* RuAl in Pm-3m, neutral Ru vacancy (V_Ru), removed Ru referred to the pure element: r²SCAN (remark: not checked against measurements) formation enthalpy 1.81 eV